- KNaCl2 (Imma): r²SCAN+rVV10 volume per atom 26.2 Å³/atom
- CsNbOF4 (P4): r²SCAN+rVV10 volume per atom 18.7 Å³/atom
- Ac2IrTl4In4 (P4/mmm): r²SCAN volume per atom 28.2 Å³/atom
- Zr6CuBi2 (P-62m): GGA-PBEsol volume per atom 21.8 Å³/atom